Calculated properties

With r2SCAN, we obtain for MgAu2 (I4/mmm, tetragonal) a volumetric mass density of 13.17 g/cm³, an energy above the convex hull of competing phases of 8 meV per atom, a cohesive energy of the solid of 3.32 eV/atom and a DOS at the Fermi level of 0.29 per eV per atom.
Calculations on Mo6Co7 mu phase with r2SCAN yield a volumetric mass density of 9.84 g/cm³, an energy above the convex hull of competing phases of 83 meV per atom, a cohesive energy of the solid of 5.06 eV/atom and a DOS at the Fermi level of 0.86 per eV per atom.
In experiments on NbB (Cmcm), the density is 7.5 g/cm³. Calculations on CrB-type NbB (Cmcm, orthorhombic) with r2SCAN yield a volumetric mass density of 7.54 g/cm³, an energy above the convex hull of competing phases of -49 meV per atom, a cohesive energy of the solid of 7.16 eV/atom and a DOS at the Fermi level of 0.23 per eV per atom.
Calculations on Li2HfMoO6 (Pc, monoclinic) with r2SCAN yield a volumetric mass density of 5.79 g/cm³, an energy above the convex hull of competing phases of 112 meV per atom and a cohesive energy of the solid of 5.87 eV/atom.
As measured, Cu0.5In2.5S4 (alloy, spinel, Fd-3m) has a density of 4.85 g/cm³ (X-ray density). With r2SCAN, we obtain for CuIn5S8 (P-42m, tetragonal) a volumetric mass density of 4.25 g/cm³, an energy above the convex hull of competing phases of 38 meV per atom and a cohesive energy of the solid of 3.52 eV/atom.
Calculations on Ni6InTe2 (I4mm) with r2SCAN yield a volumetric mass density of 8.81 g/cm³, an energy above the convex hull of competing phases of 38 meV per atom, a cohesive energy of the solid of 3.99 eV/atom and a DOS at the Fermi level of 0.53 per eV per atom.
Calculations on CaSiTeO6 (P312, trigonal) with r2SCAN yield a volumetric mass density of 4.55 g/cm³, an energy above the convex hull of competing phases of 10 meV per atom and a cohesive energy of the solid of 5.20 eV/atom.
Calculations on ordered Hf0.25Zr0.75N (R-3m, rhombohedral) with r2SCAN yield a volumetric mass density of 8.83 g/cm³, an energy above the convex hull of competing phases of 33 meV per atom, a cohesive energy of the solid of 7.25 eV/atom and a DOS at the Fermi level of 0.30 per eV per atom.
When LaRhO3 (Pnma) is measured, the density is 7.866 g/cm³ (perovskite, from unit-cell volume). With r2SCAN, we obtain for orthorhombic LaRhO3 a volumetric mass density of 7.68 g/cm³, an energy above the convex hull of competing phases of -70 meV per atom and a cohesive energy of the solid of 5.97 eV/atom.
With r2SCAN, we obtain for AuSc7Hf16N16 (Fmmm, orthorhombic) a volumetric mass density of 10.56 g/cm³, an energy above the convex hull of competing phases of 262 meV per atom, a cohesive energy of the solid of 6.73 eV/atom and a DOS at the Fermi level of 0.43 per eV per atom.
In experiments on MgSb2O6 (P42/mnm), the density is 5.99 g/cm³ (byströmite, calculated from X-ray cell). Calculations on MgSb2O6 (P42/mnm) with r²SCAN+rVV10 yield a volumetric mass density of 6.03 g/cm³, an energy above the convex hull of competing phases of -138 meV per atom and a cohesive energy of the solid of 4.75 eV/atom.
Experiment gives Y3Sc2Ga3O12 (Ia-3d) a density of 5.2 g/cm³ (garnet, single crystal, undoped). With r2SCAN, we obtain for YSGG (Y3Sc2Ga3O12) a volumetric mass density of 5.18 g/cm³, an energy above the convex hull of competing phases of -23 meV per atom and a cohesive energy of the solid of 6.41 eV/atom.